DFT results

r²SCAN+U+rVV10 gives Cu5Al5GeO12 in Pm a shear modulus μ of 67 GPa and a tensile modulus of 171 GPa.

r²SCAN predicts that MgPdWO6 in P312 has a shear modulus μ of 70 GPa and a tensile modulus of 178 GPa.

r²SCAN gives Hf7Ta2C4N5 in Fm-3m a shear modulus μ of 188 GPa and a tensile modulus of 461 GPa.

r²SCAN gives KPdNb7O19 in Pc a shear modulus μ of 75 GPa and a tensile modulus of 192 GPa.

r²SCAN+rVV10 gives La3CBi in Pm-3m a shear modulus μ of 41 GPa and a tensile modulus of 102 GPa.

r²SCAN predicts that Rh3In6Te in Fmm2 has a shear modulus μ of 43 GPa and a tensile modulus of 113 GPa.

r²SCAN predicts that ordered Na0.4Li1.6O in P4/nmm has a shear modulus μ of 64 GPa and a tensile modulus of 152 GPa.

r²SCAN+rVV10 predicts that Mg3ZnIn8S16 in P-4m2 has a shear modulus μ of 28 GPa and a tensile modulus of 76 GPa.

r²SCAN gives Sc3O4F in Cc a shear modulus μ of 67 GPa and a tensile modulus of 174 GPa.

r²SCAN gives CaO in P63/mmc a shear modulus μ of 71.9 GPa and a tensile modulus of 179 GPa. Experiment gives CaO (Fm-3m) a Young's modulus of 200 GPa (ceramic). Experiment gives CaO (cubic, Fm-3m) a shear modulus of 81.2 GPa.

r²SCAN+rVV10 predicts that ZnGa2SiAs4 in I-42m has a shear modulus μ of 48 GPa and a tensile modulus of 120 GPa.

r²SCAN gives Zr5Ge4 in R3 a shear modulus μ of 62 GPa and a tensile modulus of 158 GPa.

r²SCAN predicts that V3AuC2 in P-3m1 has a shear modulus μ of 102 GPa and a tensile modulus of 265 GPa.

r²SCAN predicts that KBaTaNb4O9 in P4mm has a shear modulus μ of 116 GPa and a tensile modulus of 291 GPa.

r²SCAN predicts that K2Ru3CuP4 in P-4m2 has a shear modulus μ of 29 GPa and a tensile modulus of 73 GPa.

r²SCAN gives LiMgOF in P4/nmm a shear modulus μ of 92 GPa and a tensile modulus of 219 GPa.

r²SCAN predicts that DyPdCu4 in F-43m has a shear modulus μ of 48 GPa and a tensile modulus of 129 GPa.

r²SCAN predicts that vaterite-type DyBO3 in C2/c has a shear modulus μ of 106 GPa and a tensile modulus of 266 GPa.

r²SCAN predicts that purple plague (AuAl2) in Fm-3m has a shear modulus μ of 45 GPa and a tensile modulus of 119 GPa.

r²SCAN gives CuZn2AlSe4 in I-42m a shear modulus μ of 31 GPa and a tensile modulus of 80 GPa.

r²SCAN predicts that Hf2Ta2B2C3 in P-6m2 has a shear modulus μ of 224 GPa and a tensile modulus of 534 GPa.

r²SCAN predicts that CsSrRu3IrAs4 in Pmm2 has a shear modulus μ of 30 GPa and a tensile modulus of 78 GPa.

r²SCAN predicts that ordered Hf0.5Zr1.5Pd in P4mm has a shear modulus μ of 53 GPa and a tensile modulus of 139 GPa.

r²SCAN gives Sc3Zr3Ni2 in Pmc21 a shear modulus μ of 25 GPa and a tensile modulus of 69 GPa.